When a surface O atom (bonded to 2 Si, and to Al of the adsorbate; 0.1 Å above the adsorbate-free surface's top heavy atom) beside intact adsorbed AlMe2Cl on clean (0001) surface of α-quartz SiO₂, reconstructed into siloxane bridges (coverage 0.70 per nm²) is calculated with HSE06 ΔSCF on r2SCAN+rVV10 geometries (remark: its lab check passed, but had no case like this), the O 1s binding energy (referenced to the vacuum level of the adsorbate-free surface, calibrated to one measured line) is 539.06 eV and the XPS chemical shift of O 1s from the substrate component is 0.76 eV.

When an O atom (bonded to C, and to Hf of the surface) of intact adsorbed HCOOH on fluorinated m-HfO₂(001) with 7.6 bridging F/nm² (coverage 0.95 per nm²) is calculated with HSE06 ΔSCF on r2SCAN+rVV10 geometries (remark: its lab check passed, but had no case like this; one of several forms of this termination; the surface is metastable, as it has a lower form), the O 1s binding energy (referenced to the vacuum level of the adsorbate-free surface, calibrated to one measured line) is 538.69 eV and the XPS chemical shift of O 1s from the substrate component is 2.21 eV.